First-principles data

Si$_{2}$CGe (Cm, No. 8), neutral missing Ge atom (V$_\text{Ge}$) (site 2 of 3), 36-atom supercell, elemental reference states
functional: DFT (PBEsol)
remark: doubtful
E$_{form}$: 1.0 eV

Hf$_{3}$ZrC$_{2}$N$_{2}$ (Pmm2, No. 25), neutral missing N atom (V$_\text{N}$) (next to 6 Hf), 32-atom supercell, elemental reference states
functional: MACE-MPA-0 (machine-learned potential)
E$_{form}$: 3.9 eV

Cd4S3Se (P3m1), neutral S vacancy (site 3 of 3), 32-atom cell, from the pure elements
functional: DFT (LDA)
E$_{form}$: 2.8 eV

W$_{2}$Mo$_{2}$S$_{3}$Se$_{5}$ (P3m1, No. 156), neutral antisite Mo on the W sublattice (Mo$_\text{W}$) (site 1 of 2), 36-atom supercell, elemental reference states
functional: DFT (LDA)
remark: doubtful: it includes the strain energy of another functional's geometry
E$_{form}$: -0.3 eV

InGaAs$_{2}$ (Pm, No. 6), neutral missing Ga atom (V$_\text{Ga}$) (site 4 of 4), 32-atom supercell, elemental reference states
functional: MACE-MPA-0 (machine-learned potential)
E$_{form}$: 2.3 eV

InGa2Al3N6 (P3m1), neutral Al vacancy (site 3 of 3), 36-atom cell, from the pure elements
functional: MACE-MPA-0 (machine-learned potential)
E$_{form}$: 8.2 eV

Mg$_{2}$Zn$_{4}$S$_{3}$Te$_{3}$ (P3m1, No. 156), neutral missing Mg atom (V$_\text{Mg}$) (site 2 of 2), 36-atom supercell, elemental reference states
functional: PET-OMat-S (machine-learned potential)
E$_{form}$: 4.0 eV

Si$_{2}$GeN$_{4}$ (P1, No. 1), neutral missing Si atom (V$_\text{Si}$) (site 8 of 8), 28-atom supercell, elemental reference states
functional: DFT (PBE)
remark: doubtful: it includes the strain energy of another functional's geometry
E$_{form}$: 11.3 eV

MoNbS$_{2}$Se$_{2}$ (P3m1, No. 156), neutral antisite Nb on the Mo sublattice (Nb$_\text{Mo}$), 24-atom supercell, elemental reference states
functional: PBE+D3(BJ)
E$_{form}$: -0.6 eV

ScInAl$_{2}$N$_{4}$ (I-4, No. 82), neutral missing N atom (V$_\text{N}$), 32-atom supercell, elemental reference states
functional: PET-OMat-S (machine-learned potential)
E$_{form}$: 2.9 eV

anatase HfO2 (I41/amd), neutral O vacancy, 30-atom cell, O-rich
functional: DFT (PBE)
E$_{form}$: 6.6 eV

Ge$_{7}$Si$_{3}$ (Cm, No. 8), neutral missing Ge atom (V$_\text{Ge}$) (site 3 of 7), 30-atom cell, Ge-rich growth conditions
functional: DFT (PBE)
remark: doubtful
E$_{form}$: 3.1 eV

HfCoNiSi$_{2}$ (I-4m2, No. 119), neutral missing Ni atom (V$_\text{Ni}$), 25-atom supercell, elemental reference states
functional: SevenNet-l3i5 (machine-learned potential)
E$_{form}$: 1.4 eV

Zr$_{3}$CN (R3c, No. 161), neutral missing C atom (V$_\text{C}$), 30-atom supercell, elemental reference states
functional: DFT (PBE)
remark: doubtful: it includes the strain energy of another functional's geometry
E$_{form}$: 1.7 eV

NiAs-type NiBi, neutral H interstitial (H$_\text{i}$), 32-atom cell, Ni-rich growth conditions
functional: DFT (r2SCAN)
E$_{form}$: 0.5 eV

Mg$_{3}$FeF$_{8}$ (Cmmm, No. 65), neutral missing F atom (V$_\text{F}$) (site 1 of 3), 24-atom supercell, elemental reference states
functional: DFT (PBEsol)
E$_{form}$: 5.9 eV